{"compound": "interstitial H near the interface of amorphous La2O3 on amorphous SiO2", "system": "1.6 Å into the amorphous La2O3 from interface 2, bonded to 1 La + 1 O at charge +1, bonded to 4 La at charge -1", "method": "HISS", "remark": "one site in one model; shallow levels aren't counted; includes a wider rearrangement of the stack; its depth differs with its charge", "stable charge with the Fermi level at the VBM of amorphous La2O3 [e]": 1, "stable charge with the Fermi level at the CBM of amorphous La2O3 [e]": -1}